hexagonal V₄AuAlC₂ [P6̄m2]
functional: DFT (LDA)
density of states within about 0.4 eV of the Fermi level: 0.573 states/eV per atom

rhombohedral GaBSb₂ [R3m]
functional: DFT (LDA)
density of states within about 0.4 eV of the Fermi level: 0.096 states/eV per atom

Cr3S4-type tricobalt tetraselenide
functional: r2SCAN+SOC
density of states within about 0.4 eV of the Fermi level: 0.408 states/eV per atom
largest spin moment on one atom: 1.918 μB
largest orbital moment on one atom, in size: 0.082 μB

tetragonal W₂CoPt [I4/mmm], neutral point defect Co_W, supercell of 36 atoms
functional: DFT-PBEsol
density of states within about 0.4 eV of the Fermi level: 0.787 states/eV per atom
spin polarisation near the Fermi level: -0.31 %
net spin moment of the cell: 2.268 μB
largest spin moment on one atom: 1.166 μB